Calculated properties

Task: estimate the MACE-MPA-0 (machine-learned potential) result for O6 Ru1 Sn1 Sr2 in P4/mcc.
Answer: highest zone-centre vibration of the computed cell 726.4 cm⁻¹ and energy relative to the I4/m order -4.509 meV/atom

Task: estimate the MACE-MPA-0 (machine-learned potential) result for KNbO3 in Pm-3m.
Answer: highest zone-centre vibration of the computed cell 847.9 cm⁻¹

Task: estimate the MACE-MPA-0 (machine-learned potential) result for rock-salt ScN.
Answer: highest zone-centre vibration of the computed cell 531.0 cm⁻¹

Q: What does MACE-MPA-0 (machine-learned potential) give for NaBaZrBiO6 in P42/mmc?
A: The highest zone-centre vibration of the computed cell is 744.0 cm⁻¹ and the energy relative to the F-43m order is -0.791 meV/atom.